Simulation summary

1. gaseous W(CO)3(N2), name: tricarbonyl(dinitrogen)tungsten: ωB97M-V//ωB97X-D3(BJ) ΔE for cation relaxation from the neutral equilibrium structure -0.20 eV, ΔE for anion relaxation from the neutral equilibrium structure -0.09 eV
2. gas-phase abstraction Ir(EtCp)(chd) + H → Ir(cyclo[CH2CHCHCHCHCH])(EtCp) + H2, chd: 1,3-cyclohexadiene: r²SCAN-D4//ωB97X-D3(BJ) (remark: the same calculation in ωB97M-V missed its lab check on transition metals' reaction enthalpies) ΔHr(T = 298 K) -75.7 kJ/mol
3. the gas-phase dissociative electron attachment e⁻ + Ga(O)H → GaO⁻ + H: ωB97M-V//ωB97X-D3(BJ) (remark: not checked against measurements) thermodynamic energy threshold E_thr at 0 K 0.42 eV
4. adlayer of tmm on Ru(10-11), 0.93 nm² cell, tmm: trimethylenemethane: r²SCAN+rVV10//rev-vdW-DF2 (remark: may be too high, as it was run without spin) adsorbate formation energy averaged over the layer, 1.1 nm⁻², with chemical potentials set by CH4(g) and H2(g) 2.21 eV, adsorbate formation energy averaged over the layer, 2.2 nm⁻², with chemical potentials set by CH4(g) and H2(g) 2.40 eV, adsorbate formation energy averaged over the layer, 3.2 nm⁻², with chemical potentials set by CH4(g) and H2(g) 2.52 eV, adsorbate formation energy averaged over the layer, 4.3 nm⁻², with chemical potentials set by CH4(g) and H2(g) 3.11 eV
5. an interstitial O2 molecule in amorphous InGaZnO4 (cooled at 270 K/ps), mean over sites beside voids, Fermi level at the conduction band minimum, against O2 gas: DFT (r2SCAN) (remark: a learned potential made the glass; not checked against measurements, and a related check on crystals missed; without dispersion) formation energy in charge state 0 0.31 eV, formation energy in charge state -1 -0.22 eV, formation energy in charge state -2 -0.46 eV
6. gas-phase dissociative ionization e⁻ + SiEt(OMe)2 → Si(OMe)2⁺ + C2H5 + 2 e⁻: PBE0-D3(BJ)//ωB97X-D3(BJ) (remark: not checked against measurements) thermodynamic energy threshold E_thr at 0 K 10.04 eV
7. dissociation of adsorbed cyclo[C(CH2CH3)(SiI)CHCHCHCH] into adsorbed EtCp and SiI on the Si-terminated (111) surface of NiSi2: harmonic transition-state theory on optB88-vdW//rev-vdW-DF2 (remark: the same calculation in rev-vdW-DF2 missed its lab check on barriers) log10 kf(200 °C) in s⁻¹ 6.9, log10 kf(300 °C) in s⁻¹ 8.1, log10 kf(400 °C) in s⁻¹ 9.0, 300 °C reverse rate constant per site at unit coverages, log10(k/s⁻¹) 7.2
8. amorphous In-Ga-Zn oxide (In:Ga:Zn = 1:1:2), O atom (bonded to 2 Ga and 1 Zn; to 1 In, 2 Ga and 1 Zn without the defect; 3.93 Å from the defect) at interstitial H (charge +1; as a hydroxyl; nearest metals Ga at 2.3 Å, Zn at 2.4 Å, Ga at 2.7 Å, Zn at 2.9 Å and Ga at 3.6 Å): DFT (r2SCAN) (remark: such values missed their lab check; a learned potential made the glass; the sign means little, as η is near 1) oxygen-17 quadrupolar coupling C_Q 4.25 MHz, asymmetry parameter η of the electric field gradient tensor 1
9. intermediate of the gas-phase ligand exchange Ru(Me-amd)2(CO)2 + BH3 → RuH(Me-amd)(CO)2 + BH2N(C(CH3)(NCH3))(CH3), singlet, with both the old and the new bonds; Me-amd: N,N'-dimethylacetamidinate: ωB97X-D3(BJ) S_rel (298 K, 1 bar, separated reactants as zero) -187.3 J/(mol K), Ru–B distance for the extra bond between the two reactants 2.49 angstrom, MBO of the extra Ru–B bond between the two reactants 0.28, Hirshfeld fragment charge (first reactant) 0.28 e
10. α-quartz silica, B–N defect pair (B_Si–N_O), charge +1, spin 1/2, about C1 symmetry, nucleus: B with 2 O at 1.32 to 1.33 Å and 1 N at 1.54 Å, part of the defect, 1.54 Å from the atom with the most spin: hybrid DFT (HSE06) (remark: in a test radical the isotropic part was over 25% off the all-electron value) ¹¹B isotropic HFCC -21.1 MHz, dipolar hyperfine coupling T of ¹¹B (A∥ = a_iso + 2T) 2.77 MHz
11. diamond-cubic Ge (Fd-3m), interstitial C: r²SCAN with HSE06 band edges (remark: an unsure finite-size correction; a lower state may be missing; spin-orbit coupling matters here, and is left out; a charge may not be stable; this method missed its lab check) E(+1/0) - E_VBM 0.35 eV, E_CBM - E(+1/0) 0.41 eV, E(0/-1) - E_VBM 0.43 eV, E_CBM - E(0/-1) 0.32 eV
12. hydroxylated monoclinic ZrO2(-111), with 4.5 bridging OH per nm², reaction [C6H6N]* + Hf(NMe2)4 → NMe2* + [C6H6N]Hf(NMe2)3* (Hf(NMe2)4 = tetrakis(dimethylamido)hafnium) at a full inhibitor layer of aniline (bound by aniline + OH* → C6H6N* + H2O; 2.3 per nm²), 1.33 nm² cell, gas at 10 Pa: transition-state theory on r²SCAN+rVV10 (remark: not checked against measurements; from a constrained structure, not a true saddle; the top may be a constrained point on the way into the layer; with estimated vibrations) lg(A/s⁻¹) for the forward reaction of the adsorbed reactant, T = 250 °C 7.1, base-10 logarithm of the unimolecular rate constant from the adsorbed state in s⁻¹ at 250 °C 2.8
13. single Cd atom on freestanding pristine monolayer 1T-ZrS2: RPBE on r²SCAN+rVV10 geometries (remark: not checked against measurements; may not be converged; assumes that the spin changes freely) energy barrier for passing through the monolayer from the landing site 3.98 eV
14. transition state of the gas-phase reaction CH3CH2SH + Si(OH)3(Si(OH)3) → SiH(OH)3 + Si(OH)3(SCH2CH3), singlet path; second reactant: a molecular model of an oxygen vacancy, which is an Si-Si bond; surface modeled: silica: ωB97X-D3(BJ) d(H–S) of the breaking bond 1.36 angstrom, Mayer bond order of the scissile hydrogen–sulfur bond 0.86, length of the breaking Si–Si bond 2.96 angstrom, Mayer bond order of the breaking Si-Si bond 0.55, incipient H–Si bond distance 2.54 angstrom, Mayer bond order between the bond-forming H and Si atoms 0.10
15. CH3CH(CH2)OH/W(110): optB88-vdW//rev-vdW-DF2 (remark: the same calculation in rev-vdW-DF2 missed its lab check) formation energy E_f with respect to gaseous CH4, H2O and H2 1.26 eV
16. Hf(OiPr)4 adsorbed on amorphous Si3N4 with 4.3 NH2 and 4.3 NH per nm², molecular adsorbate, areal density 0.43 nm⁻²: rev-vdW-DF2//r²SCAN+rVV10 (remark: not checked against measurements; partly dissociated, with a bond stretched by over 18%; one small patch, and a learned potential made the glass; counts from the monomer, though the vapour can be largely dimers; the surface is metastable, as it has a lower form; a bond of the surface opens) E_ads (negative for stable adsorption) -1.69 eV
17. ZB indium phosphide, substitutional Si on the P site (Si_P), lowest formation energy configuration for each q: hybrid DFT (HSE06) diagonal component of the isotropic elastic dipole tensor, P11 = P22 = P33 (charge state -1, EF at VBM, positive for lattice expansion) 2.1 eV
18. theta-copper dialuminide (I4/mcm), after r2SCAN structural relaxation: DFT (PBEsol) product of bulk resistivity and electron mean free path for current along a, with constant mean free path 8.14 ×10⁻¹⁶ Ω m², ρ₀λ product along c (constant mean free path approximation) 6.63 ×10⁻¹⁶ Ω m², product of bulk resistivity and electron mean free path ρ0λ (constant λ, conductivity averaged over directions) 7.57 ×10⁻¹⁶ Ω m²
19. diamond cubic Si (Fd-3m), interstitial Sc, charge +1, spin 1, about C3v symmetry, nucleus: Sc with 10 Si at 2.50 to 2.82 Å, part of the defect and with the most spin: hybrid DFT (HSE06) (remark: the ground state is unsure) ∫(ρ↑ − ρ↓) dV over the atom's Voronoi cell 0.559 electrons, Ns↑ − Ns↓ in the atom's PAW sphere 0.008 electrons, p-orbital spin population in the atom's PAW sphere 0.011 electrons, atomic d spin population ρd (PAW sphere) 0.477 electrons
20. 4H-SiC (P63mc), interstitial Fe, net spin 3 μB at charge +1 and 2 μB at charge 0, in a metastable form at charge +1: DD-r²SCAN (remark: from an extrapolated curve; such barriers missed their lab check, and real ones can be far lower) classical activation energy for electron capture at charge +1, from the CC diagram 1.49 eV, classical hole capture barrier at charge 0 from the configuration coordinate diagram 1.30 eV
21. isolated system of one neutral krypton atom and one neutral niobium atom, energy: CM frame, scattering: classical, potential: repulsive part, state: lowest found: scalar-relativistic ωB97M-V (remark: not checked against measurements) σm at 100 eV 4.99 Å², σm at 300 eV 3.06 Å², σm at 1000 eV 1.59 Å², σm at 3000 eV 0.834 Å²
22. layered hexagonal (held flat) AlN with Zn on 8.33% of the cation sites and Si on 8.33% of the cation sites, clamped to the wurtzite phase's (0001) plane at -3% biaxial strain, one quasi-random Al40Zn4Si4N48 cell: HSE06 on r²SCAN+rVV10 geometries (remark: this method missed its lab check) calculated VBM–CBM gap (counting any defect levels) 4.36 eV
23. Ge-doped polar orthorhombic ZrO2 (Pca2₁) with Ge on 6.25% of cation sites, (001) layer strained biaxially by -2%, random alloy modelled by a single Zr30Ge2O64 SQS, no domain walls, long axis as 1 and polarization direction as 3, fluorite taken as the nonpolar reference: r²SCAN+rVV10 (remark: not checked against measurements) effective piezoelectric coefficient d33,f of a clamped film along the film normal -3.19 pm/V
24. RuH(PF3)4 → RuH(PF3)3 + PF3 (gas phase): B2GP-PLYP-D3(BJ)//ωB97X-D3(BJ) (remark: not checked against measurements) bond dissociation energy at 0 K 2.02 eV
25. Cu(100) slab, initially bare, with I surface coverage of 3.9 atoms per square nanometre, reaction HI(g) → I(surface) + 1/2 H2(g), 1.01 nm² slab cell: RPBE//r²SCAN+rVV10 (remark: r2SCAN+rVV10 missed its lab check) avg. reaction energy, zero to current coverage -1.38 eV
26. zinc-blende GaAs (F-43m), Si on Ga's site next to a vacancy of As, net spin 1 μB at charge +1 and 0 μB at charge 0: DFT (r2SCAN) (remark: one charge is never the lowest (negative U); this method missed its lab check) E(+1/0) - E_VBM 0.13 eV, E_CBM - E(+1/0) 0.83 eV
27. perovskite CaTiO3:La,Al (4 La_Ca + 4 Al_Ti per 8 f.u.), stress-free P1 structure, one SQS configuration, axes of the pseudocubic cell with a ≤ b ≤ c: DFT (LDA) (remark: not checked against measurements) unit-cell edge length a 3.753 angstrom, b 3.771 angstrom, lattice constant c 3.777 angstrom, Vf.u. 53.46 Å3
28. RP-phase Ca3Hf2O7, (001) film at 0% biaxial strain, space group Cmc21: r²SCAN+rVV10 (remark: not checked against measurements) ECN of Hf 6, maximum Hf displacement from the ideal position 0.12 angstrom, maximum O displacement from the ideal position 0.67 angstrom
29. bare α-Al2O3 (0001) substrate, Si atom (bonded to 3 H and N; one of 2 alike) of intact adsorbed trisilylamine, adsorbate coverage of 0.73 per nm²: PBEsol ΔSCF on r²SCAN+rVV10 geometries (remark: not checked against measurements; at best metastable, as a reacted form is lower) Si 2p3/2 photoelectron binding-energy shift ΔEb, taking Si bonded to 3 H and N in gaseous SiH3(NSi2H6) as zero -0.86 eV
30. (2×2) phase of fcc-site O on Ir(111) at 1/4 ML coverage, N atom (bonded to 2 C and Ti, and to Ir of the surface; one of 2 alike) of intact adsorbed Ti(NMe2)4, adsorbate coverage of 0.98 per nm²: r²SCAN ΔSCF on r²SCAN+rVV10 geometries (remark: not checked against measurements; partly dissociated, with a bond stretched by over 18%) N 1s BE shift vs. N bonded to 2 C and Ti in Ti(NMe2)4(g) (adsorbate-free surface WF added) 0.56 eV, initial-state part of the N 1s shift (relative to N bonded to 2 C and Ti in gaseous Ti(NMe2)4, after adding the adsorbate-free surface's work function) 2.96 eV, final-state (screening) part of the N 1s shift (relative to N bonded to 2 C and Ti in gaseous Ti(NMe2)4, after adding the adsorbate-free surface's work function) -2.40 eV
31. clean TiN(100) surface, N atom (in C4H12NSi; bonded to 2 C and Si, and to Ti of the surface) of the adsorbed product of the step SiMe2(NMe2)2 → SiMe2(NMe2)* + NMe2*, adsorbate coverage of 0.86 per nm²: RPBE ΔSCF on r²SCAN+rVV10 geometries (remark: not checked against measurements; the product may have lower forms; the hole is probably overscreened in this small cell) vacuum-referenced N 1s binding-energy shift (work function of the adsorbate-free surface added) vs. gas-phase SiMe2(NMe2)2 (N bonded to 2 C and Si) -1.54 eV
32. surface reaction Al(N(CH3)2)2(acac)(ads) → Al(N(CH3)2)(acac)(ads) + N(CH3)2(ads) on Al/Co-terminated CoAl(110), acac: acetylacetonate: harmonic transition-state theory on RPBE//rev-vdW-DF2 (remark: the program warned about an electronic state; the reactant is unbound in this method, so this means little) log10 kf(200 °C) in s⁻¹ 4.4, log10 kf(300 °C) in s⁻¹ 6.1, log10 kf(400 °C) in s⁻¹ 7.3